DFT results

With r2SCAN+rVV10//rev-vdW-DF2, we obtain for Pt(CH3)2(CO)2 adsorbed on Si-terminated PtSi(011) (axes b < a < c) precovered with 15.8 Si per nm² (1.58 nm² cell) (remark: the same calculation in rev-vdW-DF2 missed its lab check on clean surfaces; the surface itself rearranges; it may split as it lands; the search may have missed a lower arrangement of the layer) a shift in adsorption energy vs. the clean surface (positive if weaker) of 0.48 eV.